Calculated properties

| compound | space group | case | method | remark | result |
|---|---|---|---|---|---|
| In4GaAl2As7 | R3m | neutral In vacancy (site 3 of 4), 42-atom cell | GGA-PBEsol | doubtful: the moment doesn't fit the electron count, so bands are partly filled on this k-mesh | net spin moment of the cell 0.518 μB; largest spin moment on one atom 0.045 μB |
| rhombohedral NaLi$_{4}$NBr$_{2}$ | R-3m | neutral point defect v$_{Na}$, 32-atom supercell | LDA | doubtful | net spin moment of the cell 0.000 μB; largest spin moment on one atom 0.000 μB |
| triclinic Cu$_{3}$Nb$_{2}$O$_{8}$ | P-1 | point defect W$_{Nb}$, 1 out of 4 | r2SCAN+D3(BJ) | not the ground state | net spin moment of the cell 5 μB; largest spin moment on one atom 0.665 μB |
| monoclinic MgCrO$_{4}$ | C2/m | neutral point defect v$_{Mg}$ (site 2 of 2), 24-atom supercell | r²SCAN | - | net spin moment of the cell 2 μB; largest spin moment on one atom 0.446 μB |
| La2NiPtO6 | C2/m | Cu substituting for Ni, 1 in 4 | r2SCAN+rVV10 | not the ground state | net spin moment of the cell 7 μB; largest spin moment on one atom 1.614 μB |
| hexagonal BaSi$_{4}$O$_{9}$ | P-6c2 | point defect Co$_{Si}$ (6-fold site), 1 out of 8 | r2SCAN+rVV10 | - | net spin moment of the cell 5 μB; largest spin moment on one atom 3.377 μB |
| tetragonal K2TlFeO4 | I-4, No. 82 | lead-on-iron substitution (Pb_Fe), 1 in 4 | TASK | not the ground state | net spin moment of the cell 16 μB; largest spin moment on one atom 4.031 μB |
| Cs5HBr4 | Fmmm | S substituting for Br (site 2 of 2), 1 in 12 | GGA-PBEsol | doubtful | net spin moment of the cell 1 μB |
| zircon-type LuVO$_{4}$ | - | point defect Pd$_{V}$, 1 out of 6 | GGA-PBEsol | - | net spin moment of the cell 1 μB; largest spin moment on one atom 0.310 μB |
| FrCuCl3 | C2/c | neutral Cu vacancy, 30-atom cell | TM | - | net spin moment of the cell 3 μB; largest spin moment on one atom 0.544 μB |
| post-perovskite MgGeO$_{3}$ | - | point defect Co$_{Ge}$, 1 out of 6 | r2SCAN+rVV10 | - | net spin moment of the cell 1 μB; largest spin moment on one atom 0.817 μB |
| CoFCl | - | neutral point defect v$_{Co}$ in a sheet, 36-atom supercell | GGA-PBEsol | - | net spin moment of the cell 35 μB; largest spin moment on one atom 2.610 μB |
| trigonal NaMgCuF$_{6}$ | P312 | neutral point defect Cu$_{i}$, 27-atom supercell | r2SCAN+rVV10 | - | net spin moment of the cell 5 μB; largest spin moment on one atom 1.054 μB |
| rhombohedral Li$_{3}$SbS$_{3}$ | R-3 | point defect Si$_{Sb}$, 1 out of 4 | AM05 | - | net spin moment of the cell 1 μB; largest spin moment on one atom 0.204 μB |
| triclinic CuPbF$_{6}$ | P-1 | neutral point defect v$_{Pb}$, 32-atom supercell | HSE | doubtful: a missing or small moment may come from starting with too little spin, or none | net spin moment of the cell 4 μB; largest spin moment on one atom 1.230 μB |
| orthorhombic GdInO$_{3}$ | Pnma | neutral point defect v$_{Gd}$, 40-atom supercell | r²SCAN | - | net spin moment of the cell 48.06 μB; largest spin moment on one atom 6.758 μB |
| orthorhombic SiSSe | Cmmm | point defect Sb$_{Si}$, 1 out of 8 | optPBE-vdW | doubtful | net spin moment of the cell 0.168 μB; largest spin moment on one atom 0.030 μB |
| monoclinic Na$_{5}$NpO$_{6}$ | C2/m | point defect F$_{O}$ (site 1 of 2), 1 out of 18 | PBEsol+U | - | net spin moment of the cell 1 μB; largest spin moment on one atom 0.986 μB |
| cubic Cs$_{2}$KRhCl$_{6}$ | Fm-3m | neutral point defect v$_{Cs}$, 40-atom supercell | GGA-PBEsol | - | net spin moment of the cell 1 μB; largest spin moment on one atom 0.156 μB |
| LiNbO3-type ZnTiO3 | R3c | W substituting for Ti, 1 in 8 | GGA-PBEsol | - | net spin moment of the cell 1.998 μB |
| monoclinic N$_{5}$S$_{5}$Cl | C2/c | point defect Se$_{Cl}$, 1 out of 4 | r2SCAN+D3(BJ) | - | net spin moment of the cell 1 μB; largest spin moment on one atom 0.597 μB |
| monoclinic Rb$_{2}$Se$_{2}$O$_{7}$ | C2/c | point defect N$_{O}$ (site 1 of 4), 1 out of 28 | GGA-PBEsol | - | net spin moment of the cell 1 μB; largest spin moment on one atom 0.588 μB |
| monoclinic SrSnP$_{2}$O$_{8}$ | C2/m | point defect Si$_{P}$, 1 out of 6 | r²SCAN | - | net spin moment of the cell 1 μB; largest spin moment on one atom 0.651 μB |
| orthorhombic Hf$_{2}$WIrO$_{8}$ | Cmmm | neutral point defect v$_{O}$ (next to 2 Hf and 1 Ir), 24-atom supercell | GGA-PBEsol | - | net spin moment of the cell 0.000 μB; largest spin moment on one atom 0.000 μB |
| orthorhombic Li$_{2}$O | Pnma | point defect Cr$_{Li}$ (3-fold site), 1 out of 32 | LDA+U | - | net spin moment of the cell 5 μB; largest spin moment on one atom 4.066 μB |
| rhombohedral Rb$_{3}$LaCl$_{6}$ | R-3 | point defect Ba$_{La}$, 1 out of 4 | GGA-PBEsol | - | net spin moment of the cell 1 μB; largest spin moment on one atom 0.122 μB |
| layered LiCrO$_{2}$ | R-3m | point defect P$_{O}$, 1 out of 14 | WC | not the ground state | net spin moment of the cell 20 μB; largest spin moment on one atom 2.677 μB |
| cubic BN | - | point defect Pb$_{B}$, 1 out of 27 | optPBE-vdW | - | net spin moment of the cell 0.970 μB; largest spin moment on one atom 0.164 μB |
| D0c Pt$_{3}$Al | - | point defect Co$_{Al}$, 1 out of 8 | GGA-PBEsol | doubtful | net spin moment of the cell 3.721 μB |
| rock-salt SrO | Fm-3m | Bi substituting for Sr, 1 in 16 | DD-r2SCANH | doubtful | net spin moment of the cell 0.250 μB; largest spin moment on one atom 0.072 μB |
| VTiTaO6 | P42nm | neutral O interstitial, 36-atom cell | LDA+U | - | net spin moment of the cell 6 μB; largest spin moment on one atom 1.458 μB |
| Rb3KNa2Bi2 | P3m1 | Se substituting for Bi (site 1 of 2), 1 in 8 | r2SCAN+rVV10 | doubtful | net spin moment of the cell 0.250 μB; largest spin moment on one atom 0.011 μB |